LDA run on BaPt2 [Fd-3m] finished: formation energy from the elements = -0.82 eV atom⁻¹
r2SCAN run on AuMg₃Pt₂ [P4/mmm] finished: formation energy from the elements = -0.80 eV atom⁻¹
PET-MAD-S 1.6 (machine-learned potential) run on In5GaAlAsSb6 [Cm] finished: formation energy from the elements = -0.25 eV atom⁻¹
LDA run on InGa2Al2As5 [Imm2] (remark: doubtful: it includes the strain energy of another functional's geometry) finished: formation energy from the elements = -0.36 eV atom⁻¹